DFT results

monoclinic aluminum orthoniobate (space group C2/m), interstitial Nb
functional: r²SCAN with HSE06 band edges
E(+2/+1) - E$_{VBM}$: 3.81 eV
E$_{CBM}$ - E(+2/+1): 1.31 eV
E(+1/0) - E$_{VBM}$: 4.30 eV
E$_{CBM}$ - E(+1/0): 0.82 eV
E(0/−1) - E$_{VBM}$: 4.72 eV
E$_{CBM}$ - E(0/−1): 0.39 eV

MnFePd$_4$Ga$_2$ (space group P4/mmm)
functional: r²SCAN + SOC
orbital moment per Mn atom (M ∥ c): 0.014 μB
orbital moment per Fe atom (M ∥ c): 0.052 μB
orbital moment of Mn for a-axis magnetisation: 0.014 μB
orbital moment of Fe for a-axis magnetisation: 0.047 μB

Rb$_3$IrO$_6$ (space group P4/mnc)
functional: r²SCAN
principal EFG component V$_{zz}$ at the Ir site: 4.40 ×10²¹ V/m²
asymmetry parameter η of the Ir EFG tensor: 0.00
size of the Ir NMR quadrupolar coupling C$_Q$: 86.8 MHz
highest pure quadrupole resonance frequency of iridium: 43.4 MHz

La2Rh3Sn5 (space group Ibam)
functional: r²SCAN
critical temperature for antiferromagnetic order: 32 K

Ni$_2$Pd$_6$Pt (space group C2/m)
functional: r²SCAN + SOC
orbital contribution to the Ni magnetic moment with spins oriented along [−0.85 0 1]: 0.067 μB
orbital contribution to the Pt magnetic moment with spins oriented along [−0.85 0 1]: 0.116 μB

AuHfNTi2 (space group P4/mmm)
functional: r²SCAN
principal EFG component V$_{zz}$ at the Au site: 2.19 ×10²¹ V/m²
asymmetry parameter η of the Au EFG tensor: 0.00
size of the Au NMR quadrupolar coupling C$_Q$: 29.0 MHz
highest pure quadrupole resonance frequency of gold: 14.5 MHz

Co$_8$Au (space group I4/mmm), 197Au nuclear gamma resonance (NGR) spectrum
functional: r²SCAN
quadrupole splitting ΔE$_Q$ of Au: 0.23 mm/s
principal EFG component V$_{zz}$ at the Au site: 2.18 ×10²¹ V/m²
asymmetry parameter η of the Au EFG tensor: 0.00

Cr2MnPd9 (space group P4/mmm)
functional: r²SCAN + SOC
magneto-crystalline anisotropy energy density K$_{MCA}$: -0.13 MJ/m³
magnetic anisotropy energy (MAE): -0.047 meV per magnetic atom

SrAu$_2$SnSe$_4$ (space group I222)
functional: HSE06 + SOC
S (undoped, 600 K): -53 μV K⁻¹

barytocalcite barium calcium carbonate, interstitial O, in the growth environment that most promotes this defect
functional: r²SCAN with HSE06 band edges
remark: further charges may be stable
formation energy with the Fermi level at midgap: 0.65 eV

AuTeBr8 (space group P-1)
functional: r²SCAN+rVV10
principal EFG component V$_{zz}$ at the Au site: 3.94 ×10²¹ V/m²
asymmetry parameter η of the Au EFG tensor: 0.75
size of the Au NMR quadrupolar coupling C$_Q$: 52.1 MHz
highest pure quadrupole resonance frequency of gold: 28.4 MHz

C$_{15}$H$_{19}$AuClN$_3$O (space group P$\bar{1}$)
functional: r²SCAN+rVV10
principal EFG component V$_{zz}$ at the Au site: -65.7 ×10²¹ V/m²
asymmetry parameter η of the Au EFG tensor: 0.01
size of the Au NMR quadrupolar coupling C$_Q$: 869 MHz
highest pure quadrupole resonance frequency of gold: 435 MHz

Ba$_4$Hf$_3$O$_{10}$ (space group I4/mmm), Ba-on-Hf antisite, 4e site at (0, 0, 0.14), most favorable growth conditions for the defect
functional: r²SCAN with HSE06 band edges
remark: further charges may be stable
formation energy with the Fermi level at midgap: 2.68 eV

Sn$_3$Se$_2$S (space group Immm)
functional: r²SCAN+rVV10
asymmetry parameter η of the Se EFG tensor: 0.13
asymmetry parameter η of the S EFG tensor: 0.13

GdPtSbO$_6$ (space group P312)
functional: r²SCAN + SOC
orbital moment per Gd atom (M ∥ c): 0.016 μB
orbital magnetic moment of gadolinium with spins along [1 $\bar{1}$ 0]: 0.018 μB

CoNi$_4$Al$_5$ (space group P4/mmm)
functional: r²SCAN + SOC
magneto-crystalline anisotropy energy density K$_{MCA}$: -0.019 MJ/m³
magnetic anisotropy energy (MAE): -0.014 meV per magnetic atom

R-3 ZnSnF6(01-12) on R3c BiAlO3(11-20)
functional: r²SCAN+rVV10 with HSE06 band edges
conduction band offset (ZnSnF$_6$ relative to BiAlO$_3$): -0.37 eV

monoclinic hafnium(IV) oxide, O–Nb complex ($\mathrm{O_{i}}$–$\mathrm{Nb_{Hf}}$)
functional: r²SCAN
remark: Nb_Hf–O_i(+1) is lower with its parts further apart
complex binding energy for ($\mathrm{Nb_{Hf}}$–$\mathrm{O_{i}}$) (q = +1) from $\mathrm{Nb_{Hf}}$ (q = +1) + $\mathrm{O_{i}}$ (q = 0) (> 0 is attractive): -0.12 eV

LiAg$_2$PbF$_8$ (space group P1)
functional: r²SCAN
net spin moment: 0.08 μB/atom

rhombohedral lanthanum aluminium oxide, N–N complex ($\mathrm{N_{O}}$–$\mathrm{N_{O}}$)
functional: HSE06
complex binding energy for Fermi level at the valence band maximum (> 0 is attractive): -0.30 eV
complex binding energy for Fermi level in the middle of the gap (> 0 is attractive): -0.20 eV
complex binding energy for Fermi level at the conduction band minimum (> 0 is attractive): -0.20 eV

vertical Bi$_2$Te$_3$/PbI$_2$ heterostructure of monolayers
functional: r²SCAN+rVV10 with HSE06 band edges
conduction band offset (Bi$_2$Te$_3$ relative to PbI$_2$): -0.786 eV

CoRhPd (space group Cmcm)
functional: r²SCAN + SOC
Rh orbital moment for magnetization along the b axis: 0.071 μB
orbital moment per Co atom (M ∥ c): 0.086 μB
orbital moment per Rh atom (M ∥ c): 0.074 μB
orbital moment per Pd atom (M ∥ c): 0.035 μB

Ti$_{12}$NiIn$_3$ (space group P4/mmm)
functional: r²SCAN
J$_s$: 0.68 T
spin polarization at E$_F$: 48 %

La$_3$AgC (space group C2/m)
functional: r²SCAN
V/N: 27.7 Å^3/atom

Fe2ScF9 (space group P-3m1)
functional: r²SCAN + SOC
orbital moment per Fe atom (M ∥ c): 0.011 μB
orbital moment of Fe for a-axis magnetisation: 0.011 μB

La$_6$NiIr$_2$Pt (space group R3)
functional: r²SCAN
principal EFG component V$_{zz}$ at the Pt site: -12.8 ×10²¹ V/m²
asymmetry parameter η of the Pt EFG tensor: 0.00

CoFeRh4S8 (space group F-43m)
functional: r²SCAN
Bader volume averaged over Co sites: 13.6 Å³
Bader volume averaged over Fe sites: 13.5 Å³
Bader volume averaged over Rh sites: 13.7 Å³
Bader volume averaged over S sites: 19.7 Å³

Ba$_6$NiPd (space group P$\bar{3}$1c)
functional: r²SCAN
principal EFG component V$_{zz}$ at the Ba site: -7.27 ×10²¹ V/m²
asymmetry parameter η of the Ba EFG tensor: 0.32
size of the Ba NMR quadrupolar coupling C$_Q$: 41.5 MHz
highest pure quadrupole resonance frequency of barium: 21.1 MHz
principal EFG component V$_{zz}$ at the Ni site: -0.67 ×10²¹ V/m²
asymmetry parameter η of the Ni EFG tensor: 0.00

Au2SnS3 (space group Cmc21)
functional: r²SCAN+rVV10
principal EFG component V$_{zz}$ at the Au site: -47.9 ×10²¹ V/m²
asymmetry parameter η of the Au EFG tensor: 0.29
size of the Au NMR quadrupolar coupling C$_Q$: 633 MHz
highest pure quadrupole resonance frequency of gold: 321 MHz

CaLa$_3$Ir (space group P$\bar{1}$)
functional: r²SCAN
asymmetry parameter η of the Ca EFG tensor: 0.49
principal EFG component V$_{zz}$ at the Ir site: -28.8 ×10²¹ V/m²
asymmetry parameter η of the Ir EFG tensor: 0.11

Bi3Te2S (space group P-3m1)
functional: r²SCAN + SOC
remark: The undoped crystal's own electrons and holes change the coefficient by 10 μV/K or more up to 10¹⁹ per cm³ at 300 K, up to 10²⁰ at 600 K and up to 10²⁰ at 900 K, and the second set's often at heavier doping and lower temperature too. Those values hang on the gap, and on giving electrons and holes the same relaxation time. r2SCAN usually makes a gap too narrow. HSE06 gives these bands a gap of 0.04 eV
intrinsic σ/τ along c at 300 K: 0.29 ×10¹⁸ per Ω m s
intrinsic σ/τ along c at 600 K: 0.74 ×10¹⁸ per Ω m s
intrinsic σ/τ along c at 900 K: 1.3 ×10¹⁸ per Ω m s

Y$_2$AuZn$_5$ (space group Cmcm)
functional: r²SCAN
principal EFG component V$_{zz}$ at the Au site: 25.7 ×10²¹ V/m²
asymmetry parameter η of the Au EFG tensor: 0.17
size of the Au NMR quadrupolar coupling C$_Q$: 340 MHz
highest pure quadrupole resonance frequency of gold: 171 MHz